formula	symmetry	case	method	remark	result
antipolar o-HfO2 (211) film (Pbca, freestanding, 5 cation layers thick)	-	indexed on a 10.0 × 5.2 × 5.0 Å cell, at -3% biaxial strain, bare	one-shot HSE06 on r²SCAN+rVV10 orbitals and geometries	not checked against measurements; the k-mesh can miss a band edge	average bulk-based EA of the two surfaces 2.52 eV
Ta	Im-3m	impurity-diffusion jump of one germanium atom into a neighboring tantalum vacancy, 2.86 Å jump with fractional vector 0.5, 0.5, 0.5	r²SCAN + a wind-force scattering model	this method missed its lab check; its sign is often wrong in transition metals	electron-wind coefficient K = Z*_wind ρ for current along the jump (negative for a push along the electron flow) 100 uOhm cm
six-coordinate site of α-AlF3(01-12)	-	ligand transfer F* + BCl3 → Cl* + BFCl2, which hands Cl to a top Al atom (originally bonded to 6 F), 1.92 nm² cell	transition-state theory on HSE06-D3(BJ)//r²SCAN+rVV10	r2SCAN+rVV10 missed its lab check on barriers; a lower path may exist	log10 of the rate of passing over the activation barrier in s⁻¹ per available site, gas reactant at 1 Torr, 150 °C 1.3; log10 of the rate of passing over the activation barrier in s⁻¹ per available site, gas reactant at 1 Torr, 250 °C 1.1; log10 of the rate of passing over the activation barrier in s⁻¹ per available site, gas reactant at 1 Torr, 350 °C 1.0
MoF6/α-cristobalite SiO2(101), surface groups: 2.4 OSiMe3 nm⁻² + 2.4 OH nm⁻²	-	coverage 0.61 per nm², intact	CCSD(T)-corrected RPA+rSE//r²SCAN+rVV10	not checked against measurements; one of several forms of this termination	energy of adsorption, negative when adsorption is favorable -0.38 eV
reaction Ru(acac)3* → Ru(CH3C(O)CHC(CH2)O)(acac)2* + H* on Ru(0001) precovered with 0.6 acac per nm²	-	1.59 nm² cell, acac: acetylacetonate	r²SCAN+rVV10//rev-vdW-DF2	the same calculation in rev-vdW-DF2 missed its lab check on clean surfaces' barriers; any barrier to entering the layer is left out	apparent activation barrier, referenced to the gas-phase reactant -3.65 eV
AlSb	F-43m	boron replacing aluminum at the intrinsic stacking fault on the (111) plane, charge 0	PBEsol on rescaled r²SCAN geometries (VASP)	not checked against measurements	segregation energy at the site closest to the fault plane (negative = bound) 0.026 eV; segregation energy at the lowest-energy site near the fault (negative = bound) -0.008 eV
transition state for F penetration into the Mo(110) surface	-	the most weakly bound atom of an adsorbed layer of 5.3 F atoms/nm² (3 per cell), with the others left on the surface, between its most stable site on the surface and that 2.15 to 4.3 Å deep	rev-vdW-DF2	the saddle leads to a state with another adatom moved	vertical offset of F above the highest atoms of the clean substrate -1.99 Å; nearest-neighbor F–Mo distance 1.99 Å; shortest distance from this fluorine atom to another fluorine atom of the layer 3.62 Å; Bader net atomic charge Q(F) -0.81 e
(10-10) slab in vacuum with 4 cation layers cleaved from bulk wurtzite ZnO (space group P6_3mc)	-	bare	one-shot HSE06 on r²SCAN+rVV10 orbitals and geometries	not checked against measurements; the k-mesh can miss a band edge	E_vac − E_VBM averaged over both surfaces 7.00 eV; depth of the conduction band minimum below the vacuum level, averaged over both faces 4.42 eV; calculated bandgap (counting any surface states) 2.57 eV